Computed values

| Crystal | System | Theory | Remark | Adsorption energy (negative if bound) [eV] |
|---|---|---|---|---|
| Si2H6 on the dehydroxylated, siloxane-bridged α-quartz SiO2(0001) surface | associative (non-dissociative) adsorption at 0.70 nm⁻² | HSE06-D3//r2SCAN+rVV10 | not checked against measurements | -0.35 |
| SiH4 on 1 ML CH3-capped Si(111) (one CH3 atop each top Si) | associative (non-dissociative) adsorption at 0.87 nm⁻² | rev-vdW-DF2//r2SCAN+rVV10 | not checked against measurements | -0.14 |
| (benzene)(1,3-cyclohexadiene)ruthenium adsorbed on hydroxylated α-Al2O3(0001), with 15.3 bridging OH per nm² | coverage 0.73 per nm², intact | RPBE-D3//r2SCAN+rVV10 | not checked against measurements | -0.89 |
| AlHMe2 adsorbed on amorphous HfO2 with 6.7 OH per nm² | coverage 0.84 per nm², intact | rev-vdW-DF2//r2SCAN+rVV10 | not checked against measurements; one small patch, and a learned potential made the glass; counts from the monomer, though the vapour can be largely dimers | -1.85 |